First-principles data

At the r2SCAN+rVV10 level, C13H17N5OS2Zn [P-1] shows a field gradient Vzz (Zn) of -1.01 ×10²¹ V/m², a field gradient's asymmetry (Zn) of 0.87, a quadrupole coupling size (Zn) of 2.97 MHz, a highest NQR line (Zn) of 0.803 MHz, a field gradient Vzz (O) of -16.7 ×10²¹ V/m² and a field gradient's asymmetry (O) of 0.87.